amorphous In-Ga-O with In:Ga = 3:1, O atom (bonded to 3 In; 3.90 Å from the defect) at interstitial H (charge -1; as a hydroxyl; nearest metals Ga at 2.3 Å, In at 2.7 Å, In at 2.8 Å, In at 2.9 Å and In at 3.1 Å) | HSE06 on r2SCAN geometries (remark: such values missed their lab check; a learned potential made the glass; metals trap two of the electrons, and in HSE06 such forms are almost never as stable as charge +1; includes a lasting rearrangement of the glass) | nuclear quadrupole coupling constant C_Q of ¹⁷O: -3.51 MHz
titanium aluminide (P4/mmm), chlorine interstitial, Cl2 partial pressure of 1 bar, provided no compound precipitates | r2SCAN+rVV10 on rescaled r2SCAN geometries (remark: not checked against measurements; run without spin, though r2SCAN would give the crystal moments) | log₁₀ solubility of Cl (Cl/host atomic ratio) at 100 °C: -31.3 | log₁₀ solubility of Cl (Cl/host atomic ratio) at 400 °C: -19.6 | log₁₀ solubility of Cl (Cl/host atomic ratio) at 800 °C: -14.1
Al3GaP4 (P-43m), hafnium substitutional on aluminum, ordered alloy | r2SCAN with HSE06 band edges + a polaron self-interaction correction (remark: such peaks were too low in GaN; this method missed its lab check on levels) | free-to-bound emission peak (radiative hole capture, initial q = 0): 1.64 eV
diamond cubic silicon (Fd-3m), substitutional gold dopant paired with a substitutional selenium dopant, M_tot = 1 μ_B at q = 0, M_tot = 0 μ_B at q = -1 | HSE06 | mass-weighted lattice relaxation ΔQ between the 0 and -1 charge states: 2.25 amu^½ Å | largest atomic displacement between the 0 and -1 charge states: 0.12 Å